According to PET-OMat-S+D3(BJ) (machine-learned potential), As4Ga3In4Sb3 (space group R3m) has an arithmetic mean of the Voigt and Reuss shear moduli of 23.78 GPa, a Hill-averaged Young's modulus of 61.60 GPa, an elastic modulus C11 of 83.84 GPa, an elastic modulus C12 of 32.66 GPa, an elastic modulus C13 of 30.14 GPa and an elastic modulus C33 of 99.19 GPa. At the r²SCAN level, a neutral Zr antisite on the Sb site (next to 3 Ti and 3 Zr) in P2Sb2Ti3Zr (space group P3m1) (supercell size: 32 atoms, reference: pure elements) shows a ΔEf of 3.74 eV. At the r²SCAN level, an In substitutional on Ge (site 2 of 2) in GeSnTe2 (space group Pm) (site fraction 1/8) shows a calculated largest gap near EF of 0.282 eV and a calculated gap between the highest occupied and lowest unoccupied levels of 0.000 eV. At the rVV10 level, a Sc substitutional on Mo (site 1 of 2) in Mo2S7SeV2 (space group P3m1) (site fraction 1/6) shows a unit cell dimension a of 3.272 Å, a lattice parameter c of 24.46 Å, an average distance from the dopant site to its 6 nearest neighbors of 2.550 Å and a ΔV_atom/V_atom of 1.705 %.